Computed values

formula  symmetry  system  functional  remark  CBM depth below vacuum [eV]
InSiTe3  -  Ga-for-In substitution (Ga_In) in a sheet, 1 of 6 replaced  hybrid DFT (HSE06)  -  4.36
Cs2PbSbH (010)  P21/m  film thickness 7.0 Å  hybrid DFT (HSE06)  -  1.92
Mg2ZnO3  Cmc21  (100) surface, 4.9 Å film  TASK  -  0.77
Cu2GeS2Se  Imm2  (010) surface, 16.8 Å film  HISS  -  4.40
PbSn4SeTe4 (100)  I4/mmm  film thickness 8.8 Å  rev-vdW-DF2  -  4.10
Cs2KI3  -  (11-20) surface slab, ~10 Å thick ({110} of the parent cubic lattice)  DFT-PBEsol  -  1.70
Al2B3P4As (11-20)  R3m  film thickness 5.2 Å  hybrid DFT (HSE06)  doubtful: the cells may differ in a second way, such as a distortion that only some of them made, so their differences needn't come from the stated change  5.05
ZrPtSSe3  Pm  2D sheet, 1 ML  r²SCAN+D3(BJ)-ATM  doubtful  4.84
KIrF6 (11-20)  R-3m  film thickness 3.8 Å  DFT (r2SCAN)  -  6.75
TlNbOF4 (100)  C2  film thickness 13.9 Å  hybrid DFT (HSE06)  -  3.92
Al5P2As2Sb (11-20)  R3m  film thickness 4.0 Å  HSE12  -  3.41
NaTaN2 (110)  I-42d  film thickness 3.8 Å  HISS  -  2.50